{"formula": "BaCl2", "case": "film, in (001) orientation,, roughly 9 angstroms thick", "xc": "r2SCAN+D4", "electron affinity [eV]": 1.17}